First-principles data

Crystal & Case & Method & Remark & C 1s core-level shift (CLS) referenced to C bonded to H and 2 C atoms in gas-phase hexafluoroacetylacetone (Hhfac) [eV] \\
\hline
OH-terminated α-cristobalite SiO$_2$(101) bearing 4.9 single Si–OH groups per square nanometer & C atom (in a molecule with no bond to the surface; bonded to H and 2 C) of intact adsorbed hexafluoroacetylacetone (enol), adsorption density 0.61 nm⁻² & HSE06 ΔSCF on r2SCAN+rVV10 geometries & not checked against measurements & -0.02 \\